1. bare amorphous InGaZnO4, N atom (bonded to 2 C and Hf, and to Zn of the surface) of intact adsorbed HfCp(NMe2)3, coverage 0.86 per nm²: r2SCAN on r2SCAN+rVV10 geometries (remark: one small patch, and a learned potential made the glass) ground-state Bader charge of N -1.26 e, Bader charge of N with the core hole (hole charge included) -1.19 e, extra electrons in the adsorbate's Bader volumes with the core hole relative to the ground state (overestimate of charge transfer) 0.23
2. amorphous Al2O3 with 7.2 OH per nm², N atom (bonded to 2 C and Si, and to Al of the surface) of intact adsorbed SiH3(NEt2), coverage 0.90 per nm²: r2SCAN on r2SCAN+rVV10 geometries (remark: one small patch, and a learned potential made the glass; the surface is metastable, as it has a lower form) ground-state Bader charge of N -1.54 e, Bader charge of N with the core hole (hole charge included) -1.35 e, extra electrons in the adsorbate's Bader volumes with the core hole relative to the ground state (overestimate of charge transfer) 0.12
3. wurtzite GaN in P63mc, P on N's site next to interstitial H, charge +1, atom: N with 1 H at 1.02 Å and 3 Ga at 1.95 to 1.98 Å, 1.0 Å from the defect: r²SCAN ground-state Bader charge of N -1.48 e, Δq_Bader(N) relative to the pristine bulk 0.13 e
4. β-silicon nitride in P6_3/m, hexagonal, P–Ge complex (PSi–GeSi), q = +1: r²SCAN Bader partial charge q on one nitrogen atom lying 2.9 Å from the defect center -2.25 e, Bader partial charge q on one nitrogen atom lying 3.0 Å from the defect center -2.09 e, 2-atom average of the Si net atomic charge (Bader) at 3.6 Å from the defect center 3.11 e, 2-atom average of the Si net atomic charge (Bader) at 3.9 Å from the defect center 3.12 e, Bader partial charge q on one silicon atom lying 4.2 Å from the defect center 3.11 e, Bader partial charge q on one silicon atom lying 4.4 Å from the defect center 3.11 e
5. a-HfO2/a-SiO2 between TiN(001) electrodes with 1.7 extra O atoms per nm², N atom (bonded to 5 Ti at 2.07 to 2.19 Å and 1 La at 2.85 Å; bonded to the added La; in the electrode's outer plane against the amorphous HfO2) at La on Hf's site (2.9 Å into the amorphous HfO2 from the electrode's outer plane) in a stack: r²SCAN (remark: one small model of the interface; includes a wider rearrangement of the stack) ground-state Bader charge of N -1.76 e
6. AlN(0001) surface with 3/4 of the topmost Al atoms terminated by NH2 and the remaining 1/4 by NH3, surface N atom (bonded to 3 H and Al; donating an H bond to F, donating 2 H bonds to N; level with the adsorbate-free surface's top heavy atom) beside reacted XeF2 (split into Xe (with no bond to the surface), F (with no bond to the surface) and F (on Al)), at a coverage of 1.00/nm²: r2SCAN on r2SCAN+rVV10 geometries (remark: the slab has an unscreened polarization field; other products may be lower) ground-state Bader charge of N -1.50 e, Bader charge of N with the core hole (hole charge included) -1.45 e
7. monoclinic HfO2(-111) hydroxylated to 2.3 bridged and 2.3 terminal OH groups/nm², N atom (in C6H18N3Zr; bonded to 2 C and Zr, and to Hf of the surface; one of 2 alike) of reacted Zr(NMe2)4 (split into C6H18N3Zr (on Hf and O) and C2H7N (with H from the slab, with no bond to the surface)), at a coverage of 0.76/nm²: r2SCAN on r2SCAN+rVV10 geometries (remark: other products may be lower) ground-state Bader charge of N -1.31 e, Bader charge of N with the core hole (hole charge included) -1.22 e, extra electrons in the adsorbate's Bader volumes with the core hole relative to the ground state (overestimate of charge transfer) 0.22, range (max − min) of N 1s shifts over like atoms in the initial-state approximation 0.17 eV
8. dried non-crystalline SiO2 with strained, surface-exposed Si and free OH at an areal density of 1.4 nm⁻², N atom (bonded to 2 C and Hf; one of 2 alike) of intact adsorbed Hf(NEtMe)4, at a coverage of 0.69/nm²: r2SCAN on r2SCAN+rVV10 geometries (remark: one small patch, and a learned potential made the glass; the surface is metastable, as it has a lower form; at best metastable, as a reacted form is lower) ground-state Bader charge of N -1.28 e, Bader charge of N with the core hole (hole charge included) -1.20 e, extra electrons in the adsorbate's Bader volumes with the core hole relative to the ground state (overestimate of charge transfer) 0.10, range (max − min) of N 1s shifts over like atoms in the initial-state approximation 0.12 eV
9. bare TiN(100), N atom (bonded to 3 Si, and to Ti of the surface) of intact adsorbed trisilylamine, coverage 0.86 per nm²: r2SCAN on r2SCAN+rVV10 geometries (remark: at best metastable, as a reacted form is lower) ground-state Bader charge of N -2.27 e, Bader charge of N with the core hole (hole charge included) -1.76 e, extra electrons in the adsorbate's Bader volumes with the core hole relative to the ground state (overestimate of charge transfer) 0.60
10. OH/H-terminated Si(100)-(2×1) (one of each per dimer, all OH on the same side of the dimer row), N atom (in N2, which has no bond to the surface; bonded to N; one of 2 alike) of reacted N2O (split into N2 (with no bond to the surface) and O (on Si)), at a coverage of 0.85/nm²: r2SCAN on r2SCAN+rVV10 geometries (remark: other products may be lower) ground-state Bader charge of N -0.07 e
11. monoclinic zirconium dioxide in P2_1/c, monoclinic, N–C complex (NO–CO), charge +1, on the O site with 3 Zr at 2.05 to 2.16 Å, atom: N with 1 C at 1.28 Å and 3 Zr at 2.15 to 2.68 Å, part of the defect: r²SCAN ground-state Bader charge of N -1.54 e
12. pristine Mo(110), N atom (in C2H6N; bonded to 2 C, and to 2 Mo of the surface) of the adsorbed product of the step SiMe3(NMe2) → SiMe3* + NMe2*, at a coverage of 0.89/nm²: r2SCAN on r2SCAN+rVV10 geometries (remark: the product may have lower forms) ground-state Bader charge of N -1.23 e, Bader charge of N with the core hole (hole charge included) -1.20 e, extra electrons in the adsorbate's Bader volumes with the core hole relative to the ground state (overestimate of charge transfer) 0.58
13. (0001) surface of ruthenium with every fcc hollow occupied by one hydrogen atom, N atom (in NH2; bonded to 2 H, and to 2 Ru of the surface) of reacted NH (turned into NH2 (with H from the slab, on Ru)), at a coverage of 0.99/nm²: r2SCAN on r2SCAN+rVV10 geometries (remark: other products may be lower) ground-state Bader charge of N -1.14 e, Bader charge of N with the core hole (hole charge included) -1.20 e, extra electrons in the adsorbate's Bader volumes with the core hole relative to the ground state (overestimate of charge transfer) 0.64
14. 4H-silicon carbide, N–B complex (NC–BSi), 4H polytype, charge 0, on the Si site with 4 C at 1.89 to 1.90 Å and the C site with 4 Si at 1.88 to 1.90 Å, atom: N with 3 Si at 1.80 Å, part of the defect: r²SCAN ground-state Bader charge of N -2.23 e
15. TaN(100) (cubic, clean, distorted), surface N atom (bonded to 3 Ta, and to Hf of the adsorbate; 0.7 Å above the adsorbate-free surface's top heavy atom) beside intact adsorbed HfCp(NMe2)3, at a coverage of 0.65/nm²: r2SCAN on r2SCAN+rVV10 geometries (remark: the thin slab distorts; the surface is metastable, as it has a lower form; a bond of the surface opens) ground-state Bader charge of N -1.51 e, Bader charge of N with the core hole (hole charge included) -1.30 e
16. added nitrogen atom in amorphous WSi2, in one cell, at the highest saddle of the easiest endless path, with nearby atoms Si 1.79, Si 1.83, W 2.13, W 2.16 Å away: r²SCAN (remark: a learned potential made the glass) Bader effective charge of N -1.98 e, approximate partial atomic volume of nitrogen 6.5 Å3, max. host atom displacement (Si moves most) 0.82 Å